- Ba2Ge5Si3O18 (P-6): r2SCAN main component V_zz of the EFG tensor at Ba 15.7 ×10²¹ V/m², electric field gradient asymmetry η at the barium nucleus 0.00, magnitude of the Ba quadrupole coupling constant 89.4 MHz, highest nuclear quadrupole resonance frequency of barium 44.7 MHz, main component V_zz of the EFG tensor at Si 3.05 ×10²¹ V/m², electric field gradient asymmetry η at the silicon nucleus 0.46
- orthorhombic Y₂InSbO₇ (Imma): r2SCAN main component V_zz of the EFG tensor at In 12.0 ×10²¹ V/m², electric field gradient asymmetry η at the indium nucleus 0.59, magnitude of the In quadrupole coupling constant 224 MHz, highest nuclear quadrupole resonance frequency of indium 36.2 MHz, main component V_zz of the EFG tensor at Sb 11.5 ×10²¹ V/m², electric field gradient asymmetry η at the antimony nucleus 0.39